First-principles data

copper gallium sulfide (Pmc2₁) by r²SCAN => formation energy from the elements -0.70 eV per atom
FeBa₄O₅ (Pmmm) by r2SCAN+U => largest site-resolved magnetic moment 3.39 μB, μ_0M_s 0.00 T, energy advantage of parallel spin alignment over the best alternative arrangement -89 meV per magnetic atom
Ni₁₂Fe₅La₂ (P6₃/mmc) by r²SCAN => largest site-resolved magnetic moment 2.89 μB, μ_0M_s 0.92 T, absolute spin polarisation at the Fermi level 60 %, energy advantage of parallel spin alignment over the best alternative arrangement 53 meV per magnetic atom
LaIrO3 (Cmcm) by r²SCAN => net magnetization 0.00 μB/atom
NaMnTiI7 (R3) by PBE => formation energy from the elements -0.71 eV per atom
Cr₂KSi₂O₈ (Cm) by r²SCAN => volume 9.9 Å³ per atom
Ti₂Br₃F₃ (Amm2) by r2SCAN+rVV10 => volume 22.6 Å³ per atom
LiAgBi2Se4 (P-3m1) by r2SCAN+rVV10 => formation energy from the elements -0.55 eV per atom